First-principles data

PH3 on the pristine SrO-terminated (001) surface of tetragonal SrTiO3 (intact molecule, surface coverage 0.83 nm^-2) was studied in RPBE-D3//r²SCAN+rVV10 (remark: not checked against measurements; the real surface's reconstruction is left out), where its adsorption energy (negative if bound) equals -0.42 eV.
adsorbed CH3 on IrAl(110) (mixed Al/Ir termination, Al precoverage 9.8 nm⁻²) (simulation cell of 1.02 nm² in the surface plane) was studied in rev-vdW-DF2 (remark: this method missed its lab check on clean surfaces; the search may have missed a lower arrangement of the layer), where its adsorption energy E_ads (negative = bound) equals -2.88 eV and its E_ads − E_ads(clean surface), positive if weaker equals -0.84 eV.
Within rev-vdW-DF2//r²SCAN+rVV10, InMe3 adsorbed on amorphous Si3N4 with 4.3 F and 4.3 NH per nm² (intact molecule, surface coverage 0.86 nm^-2) (remark: not checked against measurements; one small patch, and a learned potential made the glass; the surface is metastable, as it has a lower form) is found to have an adsorption energy (negative if bound) of -0.66 eV.
Within rev-vdW-DF2//r²SCAN+rVV10, acetylacetone (enol) adsorbed on fluorinated α-Al2O3(1-102), with 8.2 terminal F and 8.2 bridging F per nm² (intact molecule, surface coverage 0.82 nm^-2) (remark: not checked against measurements; the surface is metastable, as it has a lower form; a bond of the surface opens) is found to have an adsorption energy (negative if bound) of -2.35 eV.
Within optB88-vdW//rev-vdW-DF2, Si2H6 adsorbed on Si-terminated C54-TiSi2(111) precovered with 3.9 (Cp) per nm² (simulation cell of 1.82 nm² in the surface plane) (remark: the same calculation in rev-vdW-DF2 missed its lab check on clean surfaces; the layer has a lower arrangement that the search missed) is found to have an adsorption energy E_ads (negative = bound) of -0.47 eV.
atomic Cl adsorbed on Al/Ni-terminated NiAl(110) precovered with 12.8 H per nm² (0.94 nm² cell) was studied in optB88-vdW//rev-vdW-DF2 (remark: the same calculation in rev-vdW-DF2 missed its lab check on clean surfaces), where its adsorption energy E_ads (negative = bound) equals -3.39 eV and its E_ads − E_ads(clean surface), positive if weaker equals -0.10 eV.
Rh(hfac)(CO)2 adsorbed on Rh(111) precovered with 23.5 B per nm² (1.57 nm² cell, hfac: hexafluoroacetylacetonate) was studied in rev-vdW-DF2 (remark: this method missed its lab check on clean surfaces; the surface itself rearranges; the layer has a lower arrangement that the search missed; the search may have missed a lower arrangement of the layer), where its adsorption energy E_ads (negative = bound) equals -3.42 eV and its E_ads − E_ads(clean surface), positive if weaker equals -0.04 eV.
the C6H6 adsorbate on Ir(100) was studied in rev-vdW-DF2 (remark: this method missed its lab check), where its adsorption energy E_ads (negative = bound) equals -3.11 eV and its formation energy relative to CH4(g) and H2(g) equals 3.25 eV.
Within r²SCAN+rVV10//rev-vdW-DF2, MoF6(ads) on Al-precovered Mo(321) with an Al areal density of 5.4 × 10^14 cm⁻² (simulation cell of 1.11 nm² in the surface plane) (remark: the same calculation in rev-vdW-DF2 missed its lab check on clean surfaces) is found to have an adsorption energy E_ads (negative = bound) of -3.99 eV.
Within RPBE//rev-vdW-DF2, WO2Cl2* on Si-terminated tetragonal WSi2(112) with O* preadsorbed at 12.9 nm⁻² (simulation cell of 1.24 nm² in the surface plane) (remark: the same calculation in rev-vdW-DF2 missed its lab check on clean surfaces; the surface itself rearranges; an adsorbed state may be short-lived; it may split as it lands; may include a further rebuilding of the surface) is found to have an adsorption energy E_ads (negative = bound) of -0.11 eV.
Within r²SCAN+rVV10, Ta(NMe2)5 adsorbed on fluorinated rutile SnO2(110), with 4.7 terminal F and 4.7 bridging F per nm² (intact molecule, surface coverage 0.78 nm^-2) (remark: not checked against measurements; the gap nearly closes, so it's sensitive to the cell and method; depends on the slab's thickness) is found to have an adsorption energy (negative if bound) of -2.15 eV.
NH2 on C-type (bixbyite) In2O3(111) after fluorination to 3.4 bridging F per square nanometre (intact molecule, surface coverage 0.56 nm^-2) was studied in RPBE-D3//r²SCAN+rVV10 (remark: not checked against measurements), where its adsorption energy (negative if bound) equals -0.91 eV.
AlCl3 adsorbed on Al-terminated Al3Ta(110) precovered with 8.6 Cl per nm² (simulation cell of 1.4 nm² in the surface plane) was studied in RPBE//rev-vdW-DF2 (remark: the same calculation in rev-vdW-DF2 missed its lab check on clean surfaces; the surface itself rearranges; the layer rearranges into a higher form than its reference, and a lower one may exist; an adsorbed state may be short-lived; the layer has a lower arrangement that the search missed; may include a further rebuilding of the surface), where its adsorption energy E_ads (negative = bound) equals 1.58 eV and its E_ads − E_ads(clean surface), positive if weaker equals 3.03 eV.
acetylacetone (enol) adsorbed on fluorinated anatase TiO2(001), with 4.7 terminal F per nm² (intact molecule, surface coverage 0.78 nm^-2) was studied in rev-vdW-DF2//r²SCAN+rVV10 (remark: not checked against measurements; the real surface's reconstruction is left out), where its adsorption energy (negative if bound) equals -1.04 eV.
Within RPBE-D3//r²SCAN+rVV10, dicobalt hexacarbonyl tert-butylacetylene adsorbed on Si(100)-(2×1), with one NH2 and one H on each dimer, and every NH2 on the same side of the row (intact molecule, surface coverage 0.42 nm^-2) (remark: not checked against measurements) is found to have an adsorption energy (negative if bound) of -0.69 eV.
acetic acid adsorbed on bare diamond(100), with symmetric dimers (2×1) (intact molecule, surface coverage 0.99 nm^-2) was studied in rev-vdW-DF2//r²SCAN+rVV10 (remark: the same calculation in r2SCAN+rVV10 missed its lab check; at best metastable, as a reacted form is lower in r2SCAN+rVV10), where its adsorption energy (negative if bound) equals -1.87 eV.
Within optB88-vdW//rev-vdW-DF2, SiH2I2(ads) on (Co,Si)-terminated CoSi(100) with PF3(ads) already present at 4.3 nm⁻² (simulation cell of 1.17 nm² in the surface plane) (remark: the same calculation in rev-vdW-DF2 missed its lab check on clean surfaces) is found to have an adsorption energy E_ads (negative = bound) of -1.06 eV.
PtCl2(CO)2 adsorbed on Si-terminated PtSi(011) (axes b < a < c) precovered with 3.8 N(CH3)2 per nm² (1.58 nm² cell) was studied in optB88-vdW//rev-vdW-DF2 (remark: the same calculation in rev-vdW-DF2 missed its lab check on clean surfaces; an adsorbed state may be short-lived; it may split as it lands), where its adsorption energy E_ads (negative = bound) equals -1.05 eV.
Within rev-vdW-DF2//r²SCAN+rVV10, W(CO)6 on 4H-SiC(0001) terminated by one H atom per surface Si atom (intact molecule, surface coverage 1.02 nm^-2) (remark: not checked against measurements) is found to have an adsorption energy (negative if bound) of -0.27 eV.
N2H4 on a Ge(100)-(2×1) slab whose dimer atoms each carry one Cl (intact molecule, surface coverage 0.78 nm^-2) was studied in r²SCAN+rVV10 (remark: not checked against measurements), where its adsorption energy (negative if bound) equals -0.68 eV.
SiCl4 on the Si-terminated (112) surface of tetragonal MoSi2 bearing 8.1 CO species per nm² (simulation cell of 1.24 nm² in the surface plane) was studied in rev-vdW-DF2 (remark: this method missed its lab check on clean surfaces; the surface itself rearranges; the layer rearranges into a lower form than its reference; an adsorbed state may be short-lived; the layer has a lower arrangement that the search missed; may include a further rebuilding of the surface), where its adsorption energy E_ads (negative = bound) equals -0.49 eV and its E_ads − E_ads(clean surface), positive if weaker equals -0.08 eV.
SiMe3(NMe2) adsorbed on bare GaP(110) (coverage 0.80 per nm², intact) was studied in rev-vdW-DF2//r²SCAN+rVV10 (remark: the same calculation in r2SCAN+rVV10 missed its lab check), where its adsorption energy (negative if bound) equals -0.91 eV.
Within RPBE-D3//r²SCAN+rVV10, BF3 on a suspended single layer of WSe2 (intact molecule, surface coverage 0.66 nm^-2) (remark: not checked against measurements) is found to have an adsorption energy (negative if bound) of -0.20 eV.
Within rev-vdW-DF2, N2H4 adsorbed on CO-precovered Ru(0001) with 9.8 CO per nm² (simulation cell of 1.02 nm² in the surface plane) (remark: this method missed its lab check on clean surfaces) is found to have an adsorption energy E_ads (negative = bound) of -2.27 eV and an E_ads − E_ads(clean surface), positive if weaker of -0.53 eV.
Within HSE06-D3//r²SCAN+rVV10, Ti(OiPr)4 adsorbed on bare GaN(10-10) (coverage 0.55 per nm², intact) (remark: not checked against measurements) is found to have an adsorption energy (negative if bound) of -4.57 eV.
Within HSE06-D3//r²SCAN+rVV10, RuCp2 adsorbed on bare rutile GeO2(110) (coverage 0.93 per nm², intact) (remark: not checked against measurements; depends on the slab's thickness) is found to have an adsorption energy (negative if bound) of -1.11 eV.
SiH3CH3 adsorbed on the CH3O-precovered Si-terminated NbSi2(10-12) surface (7.8 CH3O/nm²) (simulation cell of 1.53 nm² in the surface plane) was studied in rev-vdW-DF2 (remark: this method missed its lab check on clean surfaces; the surface itself rearranges; an adsorbed state may be short-lived), where its adsorption energy E_ads (negative = bound) equals -0.25 eV.
Within optB88-vdW//rev-vdW-DF2, SiH3CH3 on the mixed cobalt/silicon-terminated CoSi2 (110) surface (remark: the same calculation in rev-vdW-DF2 missed its lab check; some starts fell apart, so it may be short-lived) is found to have an adsorption energy E_ads (negative = bound) of -0.37 eV and a formation energy w.r.t. CH4(g) + SiH4(g) + H2(g) of -0.12 eV.
Within RPBE//rev-vdW-DF2, SiF4* on CsCl-structured RuSi(110), Ru/Si-terminated, precovered with 14.4 Si nm⁻² (simulation cell of 0.97 nm² in the surface plane) (remark: the same calculation in rev-vdW-DF2 missed its lab check on clean surfaces) is found to have an adsorption energy E_ads (negative = bound) of 0.09 eV and an E_ads − E_ads(clean surface), positive if weaker of -0.01 eV.
Within ωB97M-V//r²SCAN+rVV10, SiMe3(OH) adsorbed on bare monoclinic ZrO2(-111) (intact molecule, surface coverage 0.75 nm^-2) (remark: not checked against measurements; at best metastable, as a reacted form is lower in r2SCAN+rVV10) is found to have an adsorption energy (negative if bound) of -1.78 eV.
WCl5 on chlorinated monoclinic HfO2(-111) with 2.3 terminal and 6.9 bridging Cl per nm² (intact molecule, surface coverage 0.76 nm^-2) was studied in ωB97M-V//r²SCAN+rVV10 (remark: not checked against measurements), where its adsorption energy (negative if bound) equals -0.75 eV.
Within RPBE-D3//r²SCAN+rVV10, ZrCl4 adsorbed on fluorinated MgO(111) with 13.1 bridging F per nm² (intact molecule, surface coverage 1.09 nm^-2) (remark: not checked against measurements) is found to have an adsorption energy (negative if bound) of -0.47 eV.